Calculated properties

LiLa2FeO6 (space group R-3) by r2SCAN+rVV10 (remark: not the ground state) → largest local spin magnetic moment μ_spin 2.448 μ_B
SrVAlS4 (space group P4/nbm) by TASK → largest local spin magnetic moment μ_spin 2.063 μ_B